First-principles data

Formula; Symmetry; System; Theory; Remark; Average volume per atom [Å3/atom]
wurtzite magnesium selenide; P63mc, No. 186; -0.75% biaxial strain in the (11-20) plane; r²SCAN+rVV10; -; 25.9
Hg7Se6Te; R3m, No. 160; -; Stillinger-Weber (force field); -; 28.9
MnCr2Se4; P-1, No. 2; -; HSE06; doubtful; 20.6
ZrPtZn; Cmcm; -; HSE03; -; 17.5
SrCuBr4; I4/mcm, No. 140; -; HSEsol; -; 28.6
LaZn3; Pmmn; -; HSE12s; -; 21.7
ZrAl2Si; I4/mmm, No. 139; -; PBEsol; -; 16.5
Cs2RbTlCl4; I4/mmm; -; r2SCAN; -; 39.0
Si2Ge3C; Imm2, No. 44; +1% biaxial strain in the (001) plane; MS-B86bl; -; 18.2
YScAsTe; R3m, No. 160; -; PBEsol; -; 24.0
In3Ga4NAs6; Cm, No. 8; -; HSE06; -; 23.0
Ir10NiAg; I4/mmm, No. 139; -; r²SCAN+rVV10; -; 14.0